Computed values

MnPt<sub>7</sub> (space group I4/mmm)
functional: PET-OMat-S (machine-learned potential)
Hill-averaged shear modulus G<sub>H</sub>: 57.40 GPa
VRH Young's modulus: 157.0 GPa
Voigt-Reuss-Hill Poisson ratio ν<sub>VRH</sub>: 0.368
longitudinal sound velocity v<sub>l</sub> (polycrystalline): 3.793 km/s
v<sub>t</sub> (polycrystal): 1.734 km/s
elastic-constant Debye temperature T<sub>D</sub>: 233.6 K